DFT results

## a-GaZnO (Ga:Zn = 1:5), Zn atom (bonded to 4 O at 1.96 to 2.06 Å), defect-free, melt-quenched sample 3
HSE06 on r²SCAN geometries results
remark: such values missed their lab check; a learned potential made the glass
quadrupole coupling C_Q of ⁶⁷Zn: -20.5 MHz

## amorphous In-Ga-Zn oxide (In:Ga:Zn = 5:1:6), Zn atom (bonded to 4 O; 3.09 Å from the defect) at an O vacancy holding one H (charge +1; as H on metal; the missing O was bonded to 1 In and 2 Zn; nearest metals Zn at 1.9 Å, Zn at 2.0 Å, In at 2.3 Å, Zn at 2.8 Å and Zn at 3.1 Å)
r2SCAN results
remark: such values missed their lab check; a learned potential made the glass; includes a lasting rearrangement of the glass
quadrupole coupling C_Q of ⁶⁷Zn: 21.8 MHz
field-gradient asymmetry η: 0.44

## amorphous In-Ga-Zn oxide (In:Ga:Zn = 2:1:2), Zn atom (bonded to 4 O; 3.87 Å from the defect) at interstitial H (charge -1; as a hydroxyl; nearest metals Zn at 2.6 Å, Zn at 2.7 Å, In at 2.7 Å, Ga at 3.0 Å and Zn at 3.2 Å)
r2SCAN results
remark: such values missed their lab check; a learned potential made the glass; it may ionize in a larger cell; metals trap two of the electrons, and in HSE06 such forms are almost never as stable as charge +1; includes a lasting rearrangement of the glass
quadrupole coupling C_Q of ⁶⁷Zn: -20.9 MHz
field-gradient asymmetry η: 0.58

## amorphous Ga-Zn oxide (Ga:Zn = 1:2), Zn atom (bonded to 4 O; 3.77 Å from the defect) (the lower in coupling of 2 such) at an O vacancy with one H 3.8 Å away (charge -1; as H on metal; the missing O was bonded to 2 Ga and 1 Zn; the metals nearest to the vacant site are Zn at 1.7 Å, Ga at 1.8 Å, Zn at 2.1 Å, Zn at 2.4 Å and Zn at 2.8 Å)
r2SCAN results
remark: such values missed their lab check; a learned potential made the glass; metals trap two of the electrons, and in HSE06 such forms are almost never as stable as charge +1
quadrupole coupling C_Q of ⁶⁷Zn: 14.9 MHz
field-gradient asymmetry η: 0.34

## amorphous In-Zn oxide (In:Zn = 5:1), Zn atom (bonded to 4 O; 3.91 Å from the defect) at an O vacancy holding two H (charge +2; as one H on metal and a hydroxyl; the missing O was bonded to 3 In; nearest metals In at 2.0 Å, In at 2.3 Å, In at 2.7 Å, Zn at 2.8 Å and In at 3.5 Å)
LAK on r²SCAN geometries results
remark: such values missed their lab check; a learned potential made the glass
quadrupole coupling C_Q of ⁶⁷Zn: 19.7 MHz

## amorphous 2:1:3 indium-gallium-zinc oxide, Zn atom (bonded to 4 O at 1.93 to 2.01 Å), defect-free, melt-quenched sample 3
r2SCAN results
remark: such values missed their lab check; a learned potential made the glass
quadrupole coupling C_Q of ⁶⁷Zn: 24.7 MHz
field-gradient asymmetry η: 0.35

## amorphous InGaZnO4 (a-InGaZnO4), Zn atom (bonded to 3 O and 1 H; to 4 O without the defect; 1.72 Å from the defect) at interstitial H (charge -1; as H on metal; nearest metals Ga at 1.7 Å, Zn at 1.7 Å, Zn at 2.7 Å, Ga at 3.3 Å and Ga at 3.3 Å)
HSE06 on r²SCAN geometries results
remark: such values missed their lab check; a learned potential made the glass; usually not the lowest form at this charge; includes a lasting rearrangement of the glass; the sign means little, as η is near 1
quadrupole coupling C_Q of ⁶⁷Zn: -17.7 MHz

## amorphous 1:1:2 indium-gallium-zinc oxide, Zn atom (bonded to 4 O; 3.82 Å from the defect) at an O vacancy (charge +2; the missing O was bonded to 1 In and 2 Ga; nearest metals Ga at 1.8 Å, In at 2.4 Å, Ga at 2.7 Å, Ga at 3.2 Å and In at 3.6 Å)
LAK on r²SCAN geometries results
remark: such values missed their lab check; a learned potential made the glass
quadrupole coupling C_Q of ⁶⁷Zn: 19.2 MHz

## amorphous 1:3:6 indium-gallium-zinc oxide, Zn atom (bonded to 4 O at 1.94 to 2.04 Å), defect-free, melt-quenched sample 5
HSE06 on r²SCAN geometries results
remark: such values missed their lab check; a learned potential made the glass; the sign means little, as η is near 1
quadrupole coupling C_Q of ⁶⁷Zn: -18.7 MHz

## amorphous Ga-Zn oxide (Ga:Zn = 1:1), Zn atom (bonded to 4 O at 1.92 to 1.98 Å), defect-free, quenched sample 8
HSE06 on r²SCAN geometries results
remark: such values missed their lab check; a learned potential made the glass
quadrupole coupling C_Q of ⁶⁷Zn: 14.2 MHz

## amorphous 1:1:4 indium-gallium-zinc oxide, Zn atom (bonded to 5 O; to 4 O without the defect; 3.48 Å from the defect) at interstitial H (charge -1; as a hydroxyl; nearest metals Zn at 2.3 Å, Zn at 2.7 Å, Zn at 2.7 Å, Ga at 2.8 Å and In at 2.8 Å)
HSE06 on r²SCAN geometries results
remark: such values missed their lab check; a learned potential made the glass; metals trap two of the electrons, and in HSE06 such forms are almost never as stable as charge +1; includes a lasting rearrangement of the glass
quadrupole coupling C_Q of ⁶⁷Zn: -12.4 MHz

## amorphous 5:1:3 indium-gallium-zinc oxide, Zn atom (bonded to 4 O; 2.65 Å from the defect) at interstitial H (charge -1; as a hydroxyl; nearest metals Zn at 2.6 Å, In at 2.6 Å, Ga at 2.6 Å, Zn at 2.6 Å and Ga at 2.7 Å)
HSE06 on r²SCAN geometries results
remark: such values missed their lab check; a learned potential made the glass; it may ionize in a larger cell; metals trap two of the electrons, and in HSE06 such forms are almost never as stable as charge +1; includes a lasting rearrangement of the glass
quadrupole coupling C_Q of ⁶⁷Zn: 24.5 MHz

## amorphous In-Ga-Zn oxide (In:Ga:Zn = 3:2:1), Zn atom (bonded to 4 O; to 5 O without the defect; 2.21 Å from the defect) at an O vacancy (charge 0; the missing O was bonded to 1 In, 1 Ga and 2 Zn; nearest metals In at 1.7 Å, Zn at 1.9 Å, Zn at 2.2 Å, Ga at 2.6 Å and In at 3.6 Å)
r2SCAN results
remark: such values missed their lab check; a learned potential made the glass; includes a lasting rearrangement of the glass
quadrupole coupling C_Q of ⁶⁷Zn: 13.3 MHz
field-gradient asymmetry η: 0.26

## a-GaZnO (Ga:Zn = 2:1), Zn atom (bonded to 4 O; to 5 O without the defect; 3.93 Å from the defect) at an O vacancy (charge 0; the missing O was bonded to 3 Ga; nearest metals Ga at 1.3 Å, Ga at 1.8 Å, Ga at 2.9 Å, Zn at 3.4 Å and Ga at 3.5 Å)
r2SCAN results
remark: such values missed their lab check; a learned potential made the glass; includes a lasting rearrangement of the glass
quadrupole coupling C_Q of ⁶⁷Zn: 31.8 MHz
field-gradient asymmetry η: 0.51

## a-InZnO (In:Zn = 1:3), Zn atom (bonded to 4 O; 3.82 Å from the defect) at interstitial H (charge +1; as a hydroxyl; nearest metals Zn at 2.3 Å, Zn at 2.5 Å, In at 2.6 Å, In at 2.9 Å and Zn at 2.9 Å)
r2SCAN results
remark: such values missed their lab check; a learned potential made the glass; includes a lasting rearrangement of the glass
quadrupole coupling C_Q of ⁶⁷Zn: 20.0 MHz
field-gradient asymmetry η: 0.38

## amorphous 2:3:1 indium-gallium-zinc oxide, Zn atom (bonded to 4 O; 3.92 Å from the defect) at an O vacancy (charge 0; the missing O was bonded to 2 In, 1 Ga and 1 Zn; nearest metals Zn at 1.4 Å, In at 1.8 Å, In at 2.3 Å, Ga at 2.7 Å and Ga at 3.8 Å)
r2SCAN results
remark: such values missed their lab check; a learned potential made the glass
quadrupole coupling C_Q of ⁶⁷Zn: 15.1 MHz
field-gradient asymmetry η: 0.79

## amorphous In-Ga-Zn oxide (In:Ga:Zn = 1:4:1), Zn atom (bonded to 4 O; 3.10 Å from the defect) at interstitial H (charge -1; as H on metal; nearest metals In at 1.9 Å, Ga at 1.9 Å, Zn at 2.6 Å, Ga at 2.8 Å and Zn at 3.1 Å)
LAK on r²SCAN geometries results
remark: such values missed their lab check; a learned potential made the glass; usually not the lowest form at this charge; includes a lasting rearrangement of the glass
quadrupole coupling C_Q of ⁶⁷Zn: 16.8 MHz

## a-InZnO (In:Zn = 1:2), Zn atom (with a share of the trapped electrons; neighbours O at 2.09, 2.10 and 2.12 Å; nearest metal Zn at 2.61 Å; 1.65 Å from the defect) at an O vacancy holding one H (charge -1; as H on metal; the missing O was bonded to 4 Zn; nearest metals Zn at 1.6 Å, Zn at 1.6 Å, Zn at 1.8 Å, Zn at 2.1 Å and Zn at 3.3 Å)
LAK on r²SCAN geometries results
remark: such values missed their lab check; a learned potential made the glass; it may ionize in a larger cell; metals trap two of the electrons, and in HSE06 such forms are almost never as stable as charge +1; the sign means little, as η is near 1
quadrupole coupling C_Q of ⁶⁷Zn: -10.6 MHz
field-gradient asymmetry η: 0.89

## amorphous In-Zn oxide (In:Zn = 1:1), Zn atom (bonded to 4 O at 1.94 to 2.10 Å), defect-free, quenched sample 5
r2SCAN results
remark: such values missed their lab check; a learned potential made the glass
quadrupole coupling C_Q of ⁶⁷Zn: 19.6 MHz
field-gradient asymmetry η: 0.20

## amorphous 1:2:1 indium-gallium-zinc oxide, Zn atom (bonded to 4 O; 2.70 Å from the defect) at interstitial H (charge -1; as H on metal; nearest metals Ga at 1.6 Å, Ga at 2.7 Å, Zn at 2.7 Å, Zn at 3.0 Å and Zn at 3.3 Å)
LAK on r²SCAN geometries results
remark: such values missed their lab check; a learned potential made the glass; usually not the lowest form at this charge
quadrupole coupling C_Q of ⁶⁷Zn: -11.2 MHz

## amorphous 3:1:2 indium-gallium-zinc oxide, Zn atom (bonded to 4 O; 3.46 Å from the defect) at interstitial H (charge -1; as a hydroxyl; nearest metals Ga at 2.3 Å, Zn at 2.5 Å, In at 2.6 Å, In at 2.8 Å and Zn at 2.8 Å)
r2SCAN results
remark: such values missed their lab check; a learned potential made the glass; it may ionize in a larger cell; metals trap two of the electrons, and in HSE06 such forms are almost never as stable as charge +1
quadrupole coupling C_Q of ⁶⁷Zn: 12.4 MHz
field-gradient asymmetry η: 0.71

## amorphous Ga-Zn oxide (Ga:Zn = 5:1), Zn atom (bonded to 5 O; 3.84 Å from the defect) at an O vacancy (charge 0; the missing O was bonded to 3 Ga; nearest metals Ga at 1.5 Å, Ga at 1.6 Å, Ga at 2.8 Å, Ga at 3.1 Å and Ga at 3.7 Å)
LAK on r²SCAN geometries results
remark: such values missed their lab check; a learned potential made the glass
quadrupole coupling C_Q of ⁶⁷Zn: -11.1 MHz

## a-InZnO (In:Zn = 2:1), Zn atom (bonded to 4 O; 2.97 Å from the defect) at interstitial H (charge -1; as H on metal; nearest metals Zn at 1.7 Å, In at 1.9 Å, Zn at 2.8 Å, Zn at 3.0 Å and Zn at 3.4 Å)
HSE06 on r²SCAN geometries results
remark: such values missed their lab check; a learned potential made the glass; usually not the lowest form at this charge; includes a lasting rearrangement of the glass
quadrupole coupling C_Q of ⁶⁷Zn: 21.9 MHz

## amorphous 3:1:1 indium-gallium-zinc oxide, Zn atom (bonded to 3 O; to 4 O without the defect; 2.42 Å from the defect) at an O vacancy (charge 0; the missing O was bonded to 3 In and 1 Zn; nearest metals In at 1.8 Å, In at 2.1 Å, Zn at 2.4 Å, In at 2.4 Å and Ga at 2.9 Å)
r2SCAN results
remark: such values missed their lab check; a learned potential made the glass
quadrupole coupling C_Q of ⁶⁷Zn: 53.7 MHz
field-gradient asymmetry η: 0.48